When Va_C[0] in orthorhombic Zr4CO (No. 30) (24-atom simulation cell, with respect to the elemental phases) is calculated with DFT (LDA) (remark: doubtful: it includes the strain energy of another functional's geometry), the defect formation energy is 1.89 eV.